Simulation summary

Compound & Symmetry & Theory & Remark & Formation energy [eV/atom] & lab value \\
\hline
AlNiZr & P$\bar{6}$2m & PET-OMat-S (machine-learned potential) & - & -0.65 & - \\
tetragonal YC2 & I4/mmm & MACE-MPA-0 (machine-learned potential) & - & -0.29 & formation enthalpy -26 kcal/mol, or -0.376 eV/atom (298.15 K) \\
Zn$_3$Cd$_4$MgS$_8$ & Cm & r2SCAN+D3(BJ)-ATM & doubtful: it includes the strain energy of another functional's geometry & -1.00 & - \\
PtMo$_3$Se$_3$STe$_4$ & Cm & DFT (PBEsol) & - & -0.42 & - \\
SrYAgSSe2 & Cmcm & DFT (PBEsol) & - & -1.60 & - \\
Ga3AlP2Sb2 & P3m1 & PET-OMAD-S (machine-learned potential) & - & -0.19 & - \\
Sc$_2$YGdO$_6$ & Pmn2$_1$ & hybrid DFT (HSE06) & - & -3.69 & - \\
NiAu5In4 & C2/m & MACE-MPA-0 (machine-learned potential) & - & -0.16 & - \\
Sn$_3$Br$_2$I$_4$ & P$\bar{3}$m1 & rVV10 & - & -0.94 & - \\
TiHf$_5$C$_2$N$_4$ & C2/m & PET-OMAD-S (machine-learned potential) & - & -1.67 & - \\
Cr2Te2BrI & Pmm2 & r2SCAN+D3(BJ) & - & -0.75 & - \\
Cd$_3$MgBa$_4$ & Im$\bar{3}$m & DFT (r2SCAN) & - & -0.27 & - \\